Simulation summary

According to WC, a thin (11-20)-oriented layer of LaHg2 (about 8 Å thick) has a density of electronic states g(E) within roughly 0.2 eV on either side of the Fermi level of 0.984 states/eV per atom.

According to HISS, a (10-10)-oriented surface of La3AuAl3Si2 (P-62m) (12.5 Å film) has a WF of 2.44 eV.

At the r²SCAN level, ruthenium substituting for iridium in BaIrNiSi2 (I-4m2) (1 in 5) shows a ΔE_sub of 0.31 eV.

At the GGA-PBEsol level, TiPd12Sn3 (P4/mmm) shows a density of electronic states g(E) within roughly 0.4 eV on either side of the Fermi level of 0.338 states/eV per atom.

At the GGA-PBEsol level, a (100)-oriented surface of beta-BiF3 (9.8 Å film) shows an E_vac − E_CBM of 3.10 eV.

According to GGA-PBEsol, tantalum substituting for zirconium in Mg2ScZrAu2Ag2 (P-4m2) (1 in 4) has a density of electronic states g(E) within roughly 0.4 eV on either side of the Fermi level of 0.520 states/eV per atom.

At the PBEsol+DMFT level, zinc substituting for cobalt (site 5 of 5) in Co5Ag3 (P3m1) (20% Zn) shows a largest screened d-shell local moment in the paramagnetic phase of 1.192 μB and a largest instantaneous d-electron local moment of 1.746 μB.

According to r²SCAN, a (0001)-oriented surface of Fe7Ni2 (P-3m1) (7.3 Å film) has a surface energy per unit area of 2.96 J/m².